Simulation summary

We ran ωB97M-V//ωB97X-D3(BJ) on the vapor-phase elimination of atomic Br from BiBr2 to give BiBr (remark: not checked against measurements) and found that its bond dissociation energy at 0 K is 2.19 eV. When the gas-phase dissociation CrOF → CrO + F is calculated with ωB97M-V//ωB97X-D3(BJ) (remark: not checked against measurements), the bond dissociation energy at 0 K is 5.59 eV. We ran B2GP-PLYP-D3(BJ)//ωB97X-D3(BJ) on the vapor-phase elimination of atomic Br from Si(O)HBr to give Si(O)H (remark: not checked against measurements) and found that its bond dissociation energy at 0 K is 3.70 eV. When the gas-phase dissociation P(SH)3 → P(SH)2 + SH is calculated with CCSD(T)//ωB97X-D3(BJ) (remark: not checked against measurements), the bond dissociation energy at 0 K is 2.56 eV. When the gas-phase dissociation InHEt2 → InHEt + C2H5 is calculated with ωB97M-V//ωB97X-D3(BJ) (remark: not checked against measurements), the bond dissociation energy at 0 K is 2.48 eV. When the vapor-phase elimination of atomic H from SiH2(C2H4) to give SiH(C2H4) is calculated with PBE0-D3(BJ)//ωB97X-D3(BJ) (remark: not checked against measurements), the bond dissociation energy at 0 K is 3.72 eV. When the gas-phase dissociation ReO2(NMe2) → ReO(NMe2) + O is calculated with r2SCAN-D4//ωB97X-D3(BJ) (remark: not checked against measurements), the bond dissociation energy at 0 K is 7.51 eV. When the vapor-phase elimination of atomic H from NH2F to give NHF is calculated with r2SCAN-D4//ωB97X-D3(BJ) (remark: not checked against measurements), the bond dissociation energy at 0 K is 3.60 eV.